Calculated properties

* BaSeO3 (No. 160): DFT (r2SCAN) static dielectric constant 13
* LiSrCuSiS4 (No. 7): DFT (r2SCAN) static dielectric constant 10
* LiNbO3-type ZnTiO3 (R3c): r2SCANh static dielectric constant 33 [expt.: ZnTiO3 (R-3): static permittivity = 19 (ceramic, at 10 GHz)]
* HfP2O7 (No. 14): DFT (r2SCAN) static dielectric constant 7
* SmAc3Be4O10 (No. 1): DFT (r2SCAN) static dielectric constant 25
* Li2MnF4 (P4122): r2SCAN+U, with HSE06's ε∞ static dielectric constant 7
* Sr2Nb2O7 (No. 46): DFT (r2SCAN) static dielectric constant 62 [expt.: Sr2Nb2O7 (Cmc21): static permittivity = 48 (at 10 kHz)]
* GaVO4 (No. 12): r2SCAN+U static dielectric constant 36
* La2B8O15 (No. 13): DFT (r2SCAN) static dielectric constant 12
* LaSc3C3 (No. 161): HSEsol static dielectric constant 55
* LiH (P63/mmc): DFT (r2SCAN) static dielectric constant 10 [expt.: LiH (Fm-3m): static permittivity = 12.9 (298 K, 7Li isotope)]
* Zn3Ti4Mo3O20 (No. 13): r2SCANh static dielectric constant 37
* CaTiO3 (No. 57): r2SCANh static dielectric constant 131 [expt.: CaTiO3 (Pnma): static permittivity = 162 (ceramic, at 1.5 GHz)]
* CaYB3O7 (No. 35): DFT (r2SCAN) static dielectric constant 9
* NaNbO3 (No. 7): DFT (r2SCAN) static dielectric constant 56 [expt.: NaNbO3 (perovskite, Pbcm): static permittivity = 350]
* Mg3TaON3 (No. 160): DFT (r2SCAN) static dielectric constant 39
* Ba2YSb3Te8 (No. 11): r2SCAN+rVV10 static dielectric constant 39
* Li4Al2Ti5Nb4O25 (No. 1): HSEsol static dielectric constant 30
* Mg3Al2Si6O18 (No. 66): DFT (r2SCAN) static dielectric constant 5
* LiAl2TaN4 (No. 31): DFT (r2SCAN) static dielectric constant 9
* columbite-type MnV2O6: PBEsol+U static dielectric constant 28
* Cu4B4TeSe7 (No. 1): hybrid DFT (HSE06) static dielectric constant 9
* KLa5Ti5O18 (No. 146): DFT (PBEsol) static dielectric constant 87
* Bi2Ti2O7 (No. 4): r2SCANh static dielectric constant 66 [expt.: Bi2Ti2O7 (Fd-3m): static permittivity = 104]
* InGeSiP (Pmn21): r2SCAN+rVV10 static dielectric constant 13
* Hf3TeS5 (No. 157): r2SCAN+rVV10 static dielectric constant 27
* anatase HfO2: PBE0 static dielectric constant 12 [expt.: HfO2 (phase not stated): static permittivity = 25 (gate dielectric)]
* BeS2 (No. 205): hybrid DFT (HSE06) static dielectric constant 20
* KHI2 (No. 14): r2SCANh static dielectric constant 6
* Cs3TaO4 (No. 186): PBE0 static dielectric constant 7
* LiGaTiSiO6 (No. 8): DFT (PBEsol) static dielectric constant 24
* Al4B6O15 (R3): DFT (r2SCAN) static dielectric constant 6